Simulation summary

crystal  symmetry  case  method  remark  surface energy [J/m²]
cubic Y2IrNi(110) surface  Fm-3m, #225  7.1 Å thick  DFT (PBEsol)  -  1.39
orthorhombic Th2Al2C3(010) surface  Pnnm, #58  11.5 Å thick  hybrid DFT (HSE06)  doubtful: it includes the strain energy of another functional's geometry  2.18